Computed values

Within r²SCAN with HSE06 band edges, interstitial O in Lu3B5O12 in Pmna is found to have a transition level ε(-/2-) measured from the VBM of 4.04 eV and a transition level ε(-/2-) measured down from the CBM of 3.13 eV.
Within r2SCAN meta-GGA, the (110) surface of pre-perovskite PbTiO3 in I4/m (ending in Pb over O, from the bulk band edges) is found to have an electron affinity (EA) of 2.55 eV.
The (010) face of SrIrSi<sub>2</sub> in Cmcm (half a plane of Sr termination above Si) was studied in r2SCAN meta-GGA, where its WF equals 2.21 eV.
The Mg–W complex (Mg<sub>Hf</sub>–W<sub>Hf</sub>) in HfZrO<sub>4</sub> in Pc (compositionally ordered alloy) was studied in HSE06 hybrid DFT (remark: the host may rearrange around Mg_Hf–W_Hf(+2)), where its net spin magnetic moment m<sub>s</sub> at defect charge +2 equals 0 Bohr magnetons.
Within r²SCAN with HSE06 band edges, a Si dopant on a Sb site (Si<sub>Sb</sub>) in BaNbSbO<sub>6</sub> in P-31c (remark: further charges may be stable) is found to have a FWHM at 300 K of the luminescence from electron capture by a centre of charge 0 of 0.88 eV.
Within r2SCAN meta-GGA, hole self-trapping in Ag<sub>2</sub>InBS<sub>4</sub> in I-4 (remark: no self-trapped carrier was found) is found to have a stabilisation energy of the self-trapped state of 0.00 eV.
the tetragonal TbRu₂Ge₂(103) surface in I4/mmm, no. 139 (Ru-terminated, with Ge beneath) was studied in r2SCAN meta-GGA, where its γ<sub>surf</sub> equals 1.53 J/m^2.
The (102) face of MgCl<sub>2</sub>·H<sub>2</sub>O in Pnma (half a plane of Cl termination above Cl) was studied in r²SCAN+rVV10, where its change in distance of the outermost Cl atoms from the slab midplane on relaxation equals 0.00 Å.
Within r²SCAN+rVV10 with HSE06 band edges, a Sb dopant on a Te site (Sb<sub>Te</sub>) in PtTeSe<sub>4</sub> in C2/m (remark: further charges may be stable) is found to have a transition level ε(+/0) measured from the VBM of 0.10 eV and a transition level ε(+/0) measured down from the CBM of 0.33 eV.
Within r²SCAN with HSE06 band edges, the K vacancy (V<sub>K</sub>) in K<sub>5</sub>Y<sub>2</sub>Si<sub>4</sub>O<sub>13</sub>F in P2<sub>1</sub>/m (Wyckoff position 2e at (0.3, 0.25, 0.49)) (remark: further charges may be stable) is found to have a number of unpaired electrons in the 0 charge state of 1 and a number of unpaired electrons in the -1 charge state of 0.00.
Within r2SCAN meta-GGA, the (110) face of Ti<sub>6</sub>Rh<sub>7</sub>Al<sub>16</sub> in Fm-3m (Ti (out of Ti<sub>2</sub>Al<sub>2</sub>) termination above Ti<sub>2</sub>Rh<sub>3</sub>Al<sub>8</sub>) is found to have a WF of 4.47 eV.
Within r2SCAN meta-GGA, the (103) surface of SmMn2Si2 in I4/mmm (ending in Mn over Si) is found to have a direction-averaged surface stress (tensile positive) of 0.7 N/m.